Simulation summary

GGA-PBEsol gives substitutional Cu on the Ta site at the 1/2⟨111⟩ 71° mixed dislocation in cubic Ta in Im-3m, #229 (b = 1/2⟨111⟩, ξ ∥ ⟨111⟩, (110) glide plane, defect repeated periodically every 8.5 Å along the line) a shortest bond length of Cu at the dislocation core of 2.52 Å, a Löwdin charge on Cu at the dislocation core of 0.70 e, a distance from the dislocation core center to the most stable site of 1.5 Å and an excess Voronoi volume of its most stable site in the clean dislocation core of -4.4 %.
r2SCAN meta-GGA gives interstitial Cu at the perfect screw dislocation in cubic ZnSe in F-43m, #216 (b = 1/2⟨110⟩, line direction ⟨110⟩, lowest-energy core structure found, one defect per 16.0 Å of line) a distance between copper and its closest atom in the bulk, charge +1 of 2.49 Å and a Löwdin atomic charge on Cu in the bulk (q = +1) of 0.60 e.
GGA-PBEsol gives Cu solute substituting for Au at the 60° dislocation with Burgers vector 1/2⟨110⟩ in cubic Au in Fm-3m, #225 (b = 1/2⟨110⟩, ξ ∥ ⟨110⟩, (111) glide plane, defect repeated periodically every 8.7 Å along the line) a nearest-neighbor distance of Cu in the bulk of 2.83 Å and a Löwdin atomic charge on Cu (bulk) of 0.36 e.